First-principles data

CoPt₂Ni (Pmmm) was studied in LDA, where its density of electronic states g(E) within roughly 0.4 eV on either side of the Fermi level equals 1.372 states/eV per atom, its spin polarization ratio near the Fermi energy equals -31.41 % and its maximum atom-resolved spin moment equals 1.788 μB.

Ga₃PAsSb (P3m1) was studied in PBEsol, where its density of electronic states g(E) within roughly 0.4 eV on either side of the Fermi level equals 0.051 states/eV per atom.